First-principles data

| formula | case | method | remark | C_Q(¹⁷O) [MHz] |
|---|---|---|---|---|
| low-density non-crystalline InGaZnO₄ (mass density 5.24 g/cm³) | O atom (bonded to 1 In and 3 Zn at 1.88 to 2.17 Å), no defects, quench #1 | HSE06 on r2SCAN geometries | such values missed their lab check; a learned potential made the glass | 1.46 |